Computed values

formula & symmetry & method & calculated Eg [eV] & lab value \\
\hline
matlockite-type calcium hydride bromide & - & optB86b-vdW & 3.91 & - \\
Na5VO5 & Pbcm & hybrid DFT (HSE06) & 3.67 & - \\
LaPd4Sn12 & #204 & DFT-PBEsol & 0.00 & - \\
SrPd6P2 & #205 & DFT (r2SCAN) & 0.00 & - \\
Na2CN2 (sodium cyanamide) & #12 & DD-r2SCANH & 6.45 & - \\
ScInS3 & #36 & HSE06+D3 & 2.00 & - \\
Sc6CoSb2 & #189 & DFT (r2SCAN) & 0.00 & - \\
AgIn3Sb2Te2 & P-4m2 & hybrid DFT (HSE06) & 0.44 & - \\
olivine-type dilithium tetrachlorozincate & - & hybrid DFT (HSE06) & 6.27 & - \\
Ba2PbCeO6 & #148 & hybrid DFT (HSE06) & 3.76 & - \\
SrBi2O4 & #12 & hybrid DFT (HSE06) & 3.73 & - \\
BaCdS2 & #62 & DFT (r2SCAN) & 2.27 & - \\
chalcopyrite BeGeAs2 & - & hybrid DFT (HSE06) & 1.28 & - \\
γ-molybdenum monocarbide & #187 & r2SCAN+rVV10 & 0.00 & MoC (NaCl type, Fm-3m): band gap 0 eV (a metal, no gap) \\
trigonal selenium & #152 & DFT (r2SCAN) & 1.33 & band gap 1.75 eV (hexagonal, approximate value, optical) \\
bismite (bismuth trioxide) & - & HSEsol & 3.35 & band gap 2.8 eV (approximate) \\